CdGeTeO6 (space group P312)
functional: r2SCAN meta-GGA
lowest Γ-point phonon frequency excluding acoustic modes (imaginary reported as negative): 130.2 1/cm
⟨ε∞⟩: 3.766
directionally averaged long-wavelength refractive index: 1.941
linear birefringence (e-ray index minus o-ray index): -0.141

YMgGa (space group P63mc), at 4 GPa
functional: r2SCAN meta-GGA
density of states within about 0.2 eV of the Fermi energy: 0.317 states/eV per atom

TiVW2 (space group Cmmm)
functional: HSEsol
density of states within about 0.2 eV of the Fermi energy: 0.797 states/eV per atom
average band velocity magnitude at EF: 4.487 10⁵ m/s

AgNiAu3Sn (space group R3m)
functional: HSE06 hybrid DFT
theoretical band-gap energy: 0.00 eV